Q: What does PBEsol ΔSCF on r2SCAN geometries give for a complex of a Sn-on-Ga substitution and a Mg-on-Zn substitution in InGaZnO4 (P2/m, No. 10) (Ga and Zn ordered in rows, charge +1, atom: O with 1 Ga at 1.91 Å, 1 Mg at 1.99 Å, 1 Sn at 1.99 Å and 1 Zn at 2.41 Å, 2.0 Å from the defect) (remark: such values missed their lab check)?
A: The ΔEB(O 1s) relative to the same site in the perfect lattice is 0.61 eV and the O 1s core-level binding energy shift relative to the average over O sites in the perfect crystal is 0.88 eV.

Q: What does ωB97M-V/SMD//B3LYP-D4 give for the first transition state in the aqueous cleavage of the Si-Si bond of Si(SiH3)3-SiH3 (a cluster model of silicon) by HF2⁻ (3 further explicit waters, etchant at 1 mol/L, associative path; at this point: Si-F forms and 2 H transfers)?
A: The Si–Si(leaving group) Wiberg bond index is 0.97, the intrinsic atomic orbital partial charge on the central silicon atom is 0.11 e, the IAO partial charge of the leaving silicon atom is 0.40 e and the WBI of the forming Si–F bond is 0.19.

Task: estimate the LAK result for a stack of orthorhombic Hf0.5Zr0.5O2 between TiN(111) electrodes (interface 2) (remark: one small model of the interface; the same calculation in HSE06 failed its lab check on electron barriers).
Answer: valence band offset between the electrode Fermi level and the oxide VBM 4.04 eV

Task: estimate the transition-state theory on r2SCAN+rVV10 result for (cyclopentadienyl)tris(dimethylamido)hafnium adsorbed on a full inhibitor layer of methanesulfonic acid (bound by MeSO3H → CH3SO3* + ½ H2; 6.1 per nm²), less one molecule per cell, on bare W(110) (1.48 nm² cell) (remark: not checked against measurements; with estimated vibrations).
Answer: Arrhenius activation energy of molecular desorption at 250 °C 0.75 eV, log10 of the desorption prefactor of the molecularly adsorbed species in s⁻¹ at 250 °C 19.1, log10(k_des/s⁻¹) for molecular desorption at 150 °C 10.1, log10(k_des/s⁻¹) for molecular desorption at 250 °C 11.9 and log10(k_des/s⁻¹) for molecular desorption at 350 °C 13.0

Q: What does one-shot HSE06 on r2SCAN+rVV10 orbitals and geometries give for a self-supporting (100)-cut sheet of tetragonal anatase (I41/amd) TiO2 made up of 8 layers of cations (2×1 cell, with 7 HF taken up on each face per 72 Å² cell) (remark: not checked against measurements)?
A: The surface formation energy (mean of both faces, relative to the crystal and free HF at 0 K) is -0.88 J m⁻² and the average adsorption energy E_ads per HF molecule, referenced to the clean slab (negative if favourable) is -1.003 eV.

Q: What does transition-state theory on HSE06-D3(BJ)//r2SCAN+rVV10 give for the reaction MoO2Cl2 → MoO2Cl* + Cl* at a full inhibitor layer of butylphosphonic acid (bound by BuPO3H2 + OH* → PC4H10O3* + H2O; 3.3 per nm²), less one molecule per cell, on amorphous HfO2 with 6.7 OH/nm² (1.19 nm² cell, gas at 10 Pa) (remark: not checked against measurements; one patch of a glass that a learned potential made; with estimated vibrations)?
A: The log10 of the first-order rate constant for reaction of the adsorbed species, in s⁻¹, at 400 °C is 10.6.

Q: What does HSE06 + one-dimensional multiphonon theory give for a F interstitial in zincblende SiGe (an ordered alloy, net spin 0 μB at charge +1 and 1 μB at charge 0) (remark: the same atoms are lower as another defect; one charge is never the lowest (negative U); from an extrapolated curve; near or past the s-wave limit, so it only shows fast capture; such values missed their lab check badly, and real capture can be far faster)?
A: The direct NMP electron capture cross section, 300 K, charge state +1 is 5.9e-13 cm², the direct NMP electron capture cross section, 150 K, charge state +1 is 1.3e-12 cm², the direct NMP electron capture cross section, 450 K, charge state +1 is 3.4e-13 cm², the direct multiphonon electron capture coefficient at 300 K for the defect in charge state +1 is 1.2e-05 cm³/s and the Eσ for electron capture near 300 K, initial charge state q = +1 is -0.03 eV.

Q: What does rev-vdW-DF2 give for BBB adsorbed on Ru/Si-terminated CsCl-type RuSi(110) (remark: the surface itself rearranges)?
A: The minimum adsorbate–surface B–Si distance is 1.94 Å, the minimum adsorbate–surface B–Ru distance is 2.13 Å and the longest B-B bond length in the adsorbate is 1.65 Å.

Q: What does r2SCAN give for a Si dangling bond (backed by three Si, a model of the Pb1 centre) with N in place of the Si near the interface of SiO2 on a Si(001) substrate (0.7 Å into the Si from interface 2) (remark: one site in one model; one charge is only metastable; the same calculation in HSE06 missed its lab check)?
A: The 0/-2 trap level above the silicon valence band edge is 1.39 eV.

Q: What does HISS give for a-InGaZnO (In:Ga:Zn = 2:2:1) with one O atom replaced by N (at an O site originally bonded to Ga at 1.79 Å, In at 2.10 Å, In at 2.12 Å) (remark: a learned potential made the glass; not checked against measurements, and a related check on crystals missed; a single hole may be bound too weakly; one site in one model)?
A: The (+/0) defect level below the bottom of the conduction band is 2.48 eV, the (0/-) defect level below the bottom of the conduction band is 0.70 eV, the (+/0) defect level above the top of the valence band is 1.17 eV and the (0/-) defect level above the top of the valence band is 2.95 eV.

Task: estimate the ωB97M-V//PBE0-D3(BJ) result for the gas-phase reaction WOF4(OH2) → WOF4 + H2O (remark: this method missed its lab check).
Answer: ΔH_diss(298 K) of the bond 72.4 kJ/mol, Gibbs free energy of reaction at 298 K and 1 bar 35 kJ/mol, Gibbs free energy of reaction at 500 K and 1 bar 10 kJ/mol and Gibbs free energy of reaction at 700 K and 1 bar -15 kJ/mol

Q: What does LAK on r2SCAN geometries give for an In atom (bonded to 5 O; 3.82 Å from the defect) at an O vacancy holding one H (charge +1; as H on metal; the missing O was bonded to 4 In; nearest metals In at 1.8 Å, In at 2.6 Å, In at 2.6 Å, In at 3.6 Å and In at 3.6 Å) in amorphous-phase In2O3 (remark: such values missed their lab check, which had only other elements; a learned potential made the glass; includes a lasting rearrangement of the glass)?
A: The C_Q (e²qQ/h) of ¹¹⁵In is 141 MHz.

Task: estimate the rev-vdW-DF2 result for SiClF2 on the silicon-terminated PtSi(011) surface, Miller index referred to axes b < a < c (remark: this method missed its lab check).
Answer: ΔE_form (ref. HF(g), SiH4(g), HCl(g), H2(g)) -4.25 eV

Task: estimate the scalar-relativistic PBE0 result for a pair of neutral N and Ca atoms in vacuum (lowest electronic state found, head-on collision, by centre-of-mass energy) (remark: not checked against measurements; the basis may hold a barely bound electron too tightly).
Answer: turning-point distance for a collision energy of 300 eV 0.544 Å

Task: estimate the scalar-relativistic r2SCAN result for a pair of neutral Be and Al atoms in vacuum (lowest electronic state found, spin-unrestricted).
Answer: excess of α over β electrons at an interatomic distance of 0.05 Å 1, excess of α over β electrons at an interatomic distance of 0.07 Å 1, excess of α over β electrons at an interatomic distance of 0.1 Å 1, excess of α over β electrons at an interatomic distance of 0.125 Å 1, excess of α over β electrons at an interatomic distance of 0.15 Å 1 and excess of α over β electrons at an interatomic distance of 0.2 Å 1

Q: What does rev-vdW-DF2 give for C in place of one Ta atom 3.3 Å below the Si-terminated TaSi2(10-12) surface (C relaxes off the site) (remark: a host atom moved far off its site)?
A: The signed vertical distance of C above the clean slab's top atoms is -3.31 Å, the off-center displacement of C is 1.25 Å, the nearest C–Si separation is 1.90 Å, the net Bader charge of C is -2.18 e and the maximum displacement of the host atoms is 1.34 Å.

Task: estimate the RPBE//rev-vdW-DF2 result for adsorbed CH3C(N)NH on Al/Co-terminated CoAl(110) (remark: the same calculation in rev-vdW-DF2 missed its lab check).
Answer: formation energy relative to CH4(g), NH3(g) and H2(g) 2.82 eV

Task: estimate the r2SCAN on HSE06 geometries result for a substitutional Co atom in c-Si (charge -2, spin 3/2, about Td symmetry, nucleus: Si with 4 Si at 2.35 to 2.36 Å, 5.94 Å from the atom with the most spin, mean of 12 alike) (remark: sensitive to the k-mesh).
Answer: Voronoi spin population of the atom 0.018 electrons

Task: estimate the r2SCAN+rVV10 result for cation-codoped polar orthorhombic ZrO2 containing Y (6.25% of cation sites) and Ta (6.25% of cation sites) ((001) film at 0% biaxial strain, one quasi-random Zr28Y2Ta2O64 cell, uniform polarization reversal through the tetragonal structure).
Answer: transition-state cell volume normalized per cation site 34.12 Å³ and calculated bandgap energy (at the transition state) 4.34 eV

Q: What does LC-ωPBE-D3(BJ)/SMD//B3LYP-D4 with no outer waters give for the aqueous conversion of [La(C4H4O6)(H2O)7]⁺ (capped square antiprismatic, singlet, ligand bound by 2 carboxyl O, protonated at alcohol O ×2) to [La(C4H4O6)(H2O)6]⁺ (tricapped trigonal prismatic, singlet, ligand bound by 2 alcohol OH and 1 carboxyl O, protonated at coordinated alcohol O ×2) (balanced by liquid water; ligand, in any protonation state: L-tartrate) (remark: not checked against measurements)?
A: The standard Gibbs energy change (ΔG°, 25 °C) is -8.6 kJ/mol.

Task: estimate the r2SCAN result for a Zn atom (bonded to 4 O at 1.90 to 2.14 Å) in amorphous phase of In-Ga-Zn-O with 1:3:6 cation stoichiometry (defect-free, quenched sample 4) (remark: such values missed their lab check; a learned potential made the glass).
Answer: electric quadrupole interaction constant C_Q(⁶⁷Zn) 26.9 MHz and ηQ 0.82

Q: What does scalar-relativistic r2SCAN give for a pair of neutral Li and K atoms in vacuum (lowest electronic state found, relative to the separate atoms) (remark: not checked against measurements)?
A: The interaction potential at an internuclear distance of 2 Å is 1.267 eV, the interaction potential at an internuclear distance of 2.2 Å is 0.679 eV, the interaction potential at an internuclear distance of 2.4 Å is 0.237 eV, the interaction potential at an internuclear distance of 2.6 Å is -0.093 eV and the interaction potential at an internuclear distance of 2.8 Å is -0.325 eV.

Q: What does RPBE//r2SCAN+rVV10 give for the etch step *NH + HBr(g) → Br (on 1 Al) + *NH-H (HBr splitting its H-Br bond; once the site has reacted with 1 HBr) on bare AlN(10-10) (0.93 nm² cell) (remark: not checked against measurements)?
A: The binding energy of the reactant to the surface (negative if bound) is -0.24 eV and the reaction energy ΔEr (product relative to isolated reactants) is -1.68 eV.

Q: What does rev-vdW-DF2 give for CH2CH2OH on Ru(0001)?
A: The net atoms-in-molecules (AIM) charge of the adsorbate is -0.25 e, the ΔΦ (after minus before adsorption) at one adsorbate per 1.02 nm² is -0.92 eV and the highest-frequency harmonic mode of the adsorbate is 3581 cm⁻¹.